First-principles data

We ran r²SCAN+rVV10 on N-doped monoclinic Hf₀.₅Zr₀.₅O₂ (P21/c) with N on 9.38% of anion sites and charge-compensating vacancies on 4.69% of O sites (zero pressure, one Hf₁₆Zr₁₆O₅₅N₆ SQS) and found that its effective coordination number of Hf is 6.5, its mean bond length of Hf is 2.127 Å, its effective coordination number of Zr is 6.4, its mean bond length of Zr is 2.139 Å, its effective coordination number of O is 3.4 and its mean bond length of O is 2.134 Å.
We ran r²SCAN+rVV10 on ferroelectric Pca21-phase Hf₀.₅Zr₀.₅O₂ with uncompensated V_O (1.56% of O sites) ((111) epitaxial film, -2% biaxial strain, alloy modeled by one Hf₁₆Zr₁₆O₆₃ SQS) and found that its effective coordination number of Hf is 6.8, its mean bond length of Hf is 2.118 Å, its effective coordination number of Zr is 6.6, its mean bond length of Zr is 2.128 Å, its effective coordination number of O is 3.4 and its mean bond length of O is 2.122 Å.
We ran r²SCAN+rVV10 on antipolar orthorhombic (Pbca) HfO2 (clamped to the polar phase's (101) plane at -1% biaxial strain, in its own lowest orientation) and found that its effective coordination number of Hf is 6.9, its mean bond length of Hf is 2.129 Å, its effective coordination number of O is 3.5 and its mean bond length of O is 2.127 Å.
When ferroelectric Pca21-phase Hf₀.₅Zr₀.₅O₂ with uncompensated V_O (3.12% of O sites) ((111) epitaxial film, 0% biaxial strain, alloy modeled by one Hf₁₆Zr₁₆O₆₂ SQS) is calculated with r²SCAN+rVV10, the effective coordination number of Hf is 6.7, the mean bond length of Hf is 2.133 Å, the effective coordination number of Zr is 6.4, the mean bond length of Zr is 2.140 Å, the effective coordination number of O is 3.4 and the mean bond length of O is 2.135 Å.
We ran r²SCAN+rVV10 on an anatase cell of 8 TiO₂ units with 5 of its titanium atoms replaced by hafnium (SQS, no configurational averaging, zero stress, space group: P2) (remark: not checked against measurements) and found that its effective coordination number of Hf is 5.9, its largest displacement of Hf from its ideal site is 0.06 Å and its largest displacement of O from its ideal site is 0.14 Å.
We ran r²SCAN+rVV10 on perovskite SrTiO₃ with 1 Ti replaced by Hf in a supercell of 4 formula units ((110) layer biaxially strained by -2%, P1 space group) (remark: not checked against measurements; for one orientation of the dopants) and found that its effective coordination number of Hf is 6, its largest displacement of Hf from its ideal site is 0.02 Å, its mean bond length of Ti is 1.941 Å, its shortest bond of Ti is 1.886 Å, its effective coordination number of Ti is 5.8 and its largest displacement of Ti from its ideal site is 0.10 Å.
We ran r²SCAN+rVV10 on rutile TiO2 with 4 Hf for Ti in 8 formula units (one quasi-random cell, stress-free, space group Cm) (remark: not checked against measurements) and found that its effective coordination number of Hf is 6, its largest displacement of Hf from its ideal site is 0.07 Å and its largest displacement of O from its ideal site is 0.11 Å.
We ran r²SCAN+rVV10 on tetragonal-phase Hf₀.₅Zr₀.₅O₂ (P42/nmc) with substitutional nitrogen on 6.25% of the anion sublattice and 3.12% of oxygen sites left empty as compensating vacancies (zero pressure, one Hf₁₆Zr₁₆O₅₈N₄ SQS) and found that its effective coordination number of Hf is 6.6, its mean bond length of Hf is 2.137 Å, its effective coordination number of Zr is 6.8, its mean bond length of Zr is 2.166 Å, its effective coordination number of O is 3.4 and its mean bond length of O is 2.150 Å.
We ran r²SCAN+rVV10 on the monoclinic polymorph of Hf₀.₅Zr₀.₅O₂ (space group P21/c) (zero pressure, one Hf₁₆Zr₁₆O₆₄ SQS) and found that its effective coordination number of Hf is 6.7, its mean bond length of Hf is 2.129 Å, its effective coordination number of Zr is 6.7, its mean bond length of Zr is 2.140 Å, its effective coordination number of O is 3.4 and its mean bond length of O is 2.135 Å.
We ran r²SCAN+rVV10 on tetragonal-phase Hf₀.₅Zr₀.₅O₂ (P42/nmc) with substitutional nitrogen on 3.12% of the anion sublattice and 1.56% of oxygen sites left empty as compensating vacancies (zero pressure, one Hf₁₆Zr₁₆O₆₁N₂ SQS) and found that its effective coordination number of Hf is 6.6, its mean bond length of Hf is 2.138 Å, its effective coordination number of Zr is 6.7, its mean bond length of Zr is 2.160 Å, its effective coordination number of O is 3.4 and its mean bond length of O is 2.148 Å.
When O-deficient monoclinic HfO₂ (P21/c) with 1.56% of O sites vacant and uncompensated (coherent with the polar phase's (001) plane at -2% biaxial strain, in its own energetically preferred orientation, Hf₃₂O₆₃ simulation cell) is calculated with r²SCAN+rVV10, the effective coordination number of Hf is 6.6, the mean bond length of Hf is 2.106 Å, the effective coordination number of O is 3.4 and the mean bond length of O is 2.106 Å.
When a perovskite SrHfO₃ supercell of 8 formula units with 1 Hf replaced by Mg and 1 O removed (most stable configuration found, fully relaxed cell, P1 symmetry) is calculated with r²SCAN+rVV10 (remark: not checked against measurements), the effective coordination number of Hf is 5.8, the largest displacement of Hf from its ideal site is 0.17 Å, the mean bond length of Mg is 2.027 Å, the shortest bond of Mg is 1.952 Å, the effective coordination number of Mg is 4.9 and the largest displacement of Mg from its ideal site is 0.12 Å.
We ran r²SCAN+rVV10 on the Ruddlesden-Popper form of Ca₃Hf₂O₇ (stress-free, space group Cmc21) (remark: not checked against measurements) and found that its effective coordination number of Hf is 6, its largest displacement of Hf from its ideal site is 0.12 Å and its largest displacement of O from its ideal site is 0.68 Å.
When a (100) superlattice of rutile TiO2 and HfO2 (3 and 3 cation planes in turn, stress-free, space group P2) is calculated with r²SCAN+rVV10 (remark: not checked against measurements), the effective coordination number of Hf is 6, the largest displacement of Hf from its ideal site is 0.15 Å and the largest displacement of O from its ideal site is 0.19 Å.
We ran r²SCAN+rVV10 on perovskite SrHfO₃:Ta,N (1 Ta_Hf + 1 N_O per 8 f.u.) (most stable configuration found, fully relaxed cell, P1 symmetry) (remark: not checked against measurements) and found that its effective coordination number of Hf is 6, its largest displacement of Hf from its ideal site is 0.02 Å, its mean bond length of Ta is 2.010 Å, its shortest bond of Ta is 1.891 Å, its effective coordination number of Ta is 5.7 and its largest displacement of Ta from its ideal site is 0.12 Å.
We ran r²SCAN+rVV10 on tetragonal (P42/nmc) Hf0.5Zr0.5O2 with Se on 3.12% of the anion sites (stress-free, one quasi-random Hf16Zr16O62Se2 cell) (remark: the tetragonal cell is distorted, and is tetragonal only on average) and found that its effective coordination number of Hf is 6.2, its mean bond length of Hf is 2.120 Å, its effective coordination number of Zr is 6.3, its mean bond length of Zr is 2.153 Å, its effective coordination number of O is 3.2 and its mean bond length of O is 2.136 Å.